Calculated properties

Q: What does GGA-PBEsol give for Zn7Ti2Sc4 [R3m]?
A: The magnetic moment is 0.25 μB per atom.